Calculated properties

## PdRuF6(10-10) slab (R-3, no. 148), 7.2 Å thick film
optB88-vdW results
DOS within ~0.2 eV of EF: 0.495 states/eV per atom
spin polarization ratio near the Fermi energy: -59.31 %
largest on-site spin moment: 2.031 μ_B

## Zr4AuGa(1 0 1) slab (P4/mcc, no. 124), 8.4 Å thick film
r2SCAN meta-GGA results
DOS within ~0.2 eV of EF: 0.988 states/eV per atom

## ScFeSi(1 0 0) slab (P4/nmm, no. 129), 11.7 Å thick film
rMS-RPBEl results
DOS within ~0.2 eV of EF: 0.745 states/eV per atom
spin polarization ratio near the Fermi energy: -18.23 %
largest on-site spin moment: 1.735 μ_B

## HfVO4(0 1 0) slab (P2/c, no. 13), 10.2 Å thick film
GGA-PBEsol results
DOS within ~0.2 eV of EF: 0.473 states/eV per atom
spin polarization ratio near the Fermi energy: 99.91 %
largest on-site spin moment: 0.917 μ_B